First-principles data

LDA run on CCl2F2 (space group Fdd2), at 4 GPa finished: theoretical electronic band gap = 5.53 eV